Compound	Case	Functional	Remark	¹¹⁵In nuclear quadrupole coupling constant (C_Q) [MHz]	ηQ
amorphous InGaZnO4 (a-InGaZnO4)	In atom (bonded to 5 O; to 6 O without the defect; 2.45 Å from the defect) at an O vacancy (charge 0; the missing O was bonded to 3 In and 1 Ga; nearest metals In at 1.9 Å, In at 2.0 Å, In at 2.5 Å, Ga at 2.5 Å and Ga at 2.9 Å)	DFT (r2SCAN)	such values missed their lab check, which had only other elements; a learned potential made the glass	-141	0.53